First-principles data

| Formula | Symmetry | System | Method | Result |
|---|---|---|---|---|
| Al7As6Sb | R3m | neutral As interstitial, 42-atom cell | MS1 | net spin moment of the cell 0.997 μB; largest spin moment on one atom 0.283 μB |
| orthorhombic CdHgZnS3 | #25 | - | DD-RSH-CAM | calculated widest gap near the Fermi level 2.090 eV; calculated gap between filled and empty levels 2.090 eV |